Within PBEsol, Zr₂ZnIn (P4/mmm) is found to have a bulk modulus K of 107 GPa.
Within HISS, a (010)-oriented surface of AcCN₂F (P2₁/m) (12.3 Å film) is found to have an ionization potential (IP) of 5.60 eV.
A (001)-oriented surface of MnCo₂ (Cmcm) (3.9 Å film) was studied in PBEsol+SOC, where its WF equals 5.22 eV.
Within r2SCAN, a neutral missing Br atom (v_Br) in vacancy-ordered double perovskite cesium tellurium bromide (36-atom cell) is found to have a total magnetic moment per cell of 1 Bohr magnetons and a maximum atom-resolved spin moment of 0.378 Bohr magnetons.
Within HSE06, a (100) slab of CaRuP (about 12 Å thick (on the ordered crystal's own axes)) is found to have a density of states within about 0.2 eV of the Fermi energy of 0.518 states/eV per atom.
A neutral Li interstitial in Sc2CrSbO8 (Cmmm) (24-atom cell, from the pure elements) was studied in r2SCAN+rVV10, where its formation energy E_f equals -3.30 eV.
Substitutional In on the Al site (In_Al) (site 1 of 3) in Ni₄AuAl₃ (P4/mmm) (1 in 12) was studied in HSE12s, where its density of states within about 0.4 eV of the Fermi energy equals 0.343 states/eV per atom.
Within r2SCAN+D3(BJ), RbLiSnCl₆ (P312) is found to have a calculated energy band gap of 3.59 eV.
RhIrAl4 (P4/mmm) was studied in r2SCAN, where its density of states within about 0.4 eV of the Fermi energy equals 0.304 states/eV per atom.
Cs₂CaZn₂Se₄ (C2/m) was studied in PBEsol, where its bulk modulus K equals 28 GPa.
Substitutional Br on the O site (Br_O) in cubic barium zirconate (Pm3̄m) (1 in 24) was studied in r2SCAN+D3(BJ)-ATM (remark: doubtful), where its total magnetic moment per cell equals 0.001 Bohr magnetons and its maximum atom-resolved spin moment equals 0.018 Bohr magnetons.
Within HSE06, a neutral Se vacancy (site 2 of 2) in Zn2SeTe (Pmm2) (24-atom cell, from the pure elements) (remark: doubtful: it includes the strain energy of another functional's geometry) is found to have a formation energy E_f of 3.66 eV.